DFT results

Ba4Hf3S10 (I4/mmm), holes by HSE06+SOC -> highest power factor over relaxation time (300 K) 15 ×10¹⁰ W/(m K² s), highest power factor over relaxation time (600 K) 29 ×10¹⁰ W/(m K² s), highest power factor over relaxation time (900 K) 43 ×10¹⁰ W/(m K² s)
Cm6HfO12 (R-3) by DFT (r2SCAN) -> vibrational free energy (50 K) 49 meV/atom, vibrational free energy (100 K) 46 meV/atom, vibrational free energy (200 K) 33 meV/atom, vibrational free energy (298 K) 11 meV/atom, vibrational free energy (600 K) -96 meV/atom, vibrational free energy (1000 K) -296 meV/atom
SrCaSi (Pnma), at a temperature of 300 K by DFT (r2SCAN) -> frequency below which heat is carried (50%) 46 cm-1, frequency below which heat is carried (90%) 160 cm-1
kesterite AgCuZnSnSe4 by HSE06+SOC -> undoped conductivity over relaxation time (a, 600 K) 0.0025 ×10¹⁸ per Ω m s, undoped conductivity over relaxation time (a, 900 K) 0.053 ×10¹⁸ per Ω m s, undoped conductivity over relaxation time (c, 600 K) 0.0024 ×10¹⁸ per Ω m s, undoped conductivity over relaxation time (c, 900 K) 0.050 ×10¹⁸ per Ω m s
Y3AuO6 (P-1), holes by HSE06+SOC -> Seebeck coefficient at 900 K (doping 1e+18 per cm³) 812 μV/K, Seebeck coefficient at 900 K (doping 1e+19 per cm³) 614 μV/K, Seebeck coefficient at 900 K (doping 1e+20 per cm³) 416 μV/K, Seebeck coefficient at 900 K (doping 1e+21 per cm³) 222 μV/K
AgAlSe2 (silver aluminum diselenide) (P-4m2) by r2SCAN+rVV10 and r2SCAN -> strongest Raman line 198 cm-1, strongest Raman line percent of area 68, strongest Raman line efficiency 1200 ×10⁻⁹ per cm per sr, total Raman efficiency 1700 ×10⁻⁹ per cm per sr, mean electronic permittivity 6.13
BaZr(BO3)2 (R-3c), electrons by r2SCAN+SOC -> highest power factor over relaxation time (300 K) 5.4 ×10¹⁰ W/(m K² s), highest power factor over relaxation time (600 K) 13 ×10¹⁰ W/(m K² s), highest power factor over relaxation time (900 K) 18 ×10¹⁰ W/(m K² s)
Ca2SiO4 (C2S) (P21/c) by DFT (r2SCAN) -> nearest neighbours (Si–O) 1.62 Å, nearest neighbours (Ca–O) 2.29 Å